Computed values

Q: What does PET-MAD-S 1.6 (machine-learned potential) give for ordered GaP0.8Sb0.2 (Imm2)?
A: The lowest optical phonon at the zone centre (negative if imaginary) is 63.07 cm⁻¹.

Q: What does r2SCAN give for ordered ZnS0.4Se0.4Te0.2 (R3m) ((10-10) biaxial strain, ε = +3%)?
A: The lowest optical phonon at the zone centre (negative if imaginary) is 36.39 cm⁻¹.

Task: estimate the vdW-DF3-opt1 result for C4N6 (Cmce).
Answer: lowest optical phonon at the zone centre (negative if imaginary) 54.93 cm⁻¹

Q: What does r2SCAN+D3(BJ) give for InAl4P5 (I-4m2)?
A: The lowest optical phonon at the zone centre (negative if imaginary) is 73.24 cm⁻¹, the mean electronic relative permittivity is 7.687 and the long-wavelength refractive index (mean over directions) is 2.773.

Task: estimate the PBEsol result for Zn2Mg2La (C2/m).
Answer: lowest optical phonon at the zone centre (negative if imaginary) 91.00 cm⁻¹, electron-phonon coupling constant λ 0.474 and electrons' mean free path at 300 K 5.673 nm

Task: estimate the r2SCAN result for Sc2RhNi (P4/mmm) (on the lattice of Sc2RhPd).
Answer: lowest optical phonon at the zone centre (negative if imaginary) 114.0 cm⁻¹

Q: What does r2SCAN+D3(BJ)-ATM give for TaNa7O6 (R3)?
A: The lowest optical phonon at the zone centre (negative if imaginary) is 76.18 cm⁻¹, the mean electronic relative permittivity is 3.036, the long-wavelength refractive index (mean over directions) is 1.742 and the birefringence (extraordinary less ordinary index) is -0.024.

Task: estimate the HSE06 result for Zn2PbTe3 (Imm2).
Answer: lowest optical phonon at the zone centre (negative if imaginary) 28.18 cm⁻¹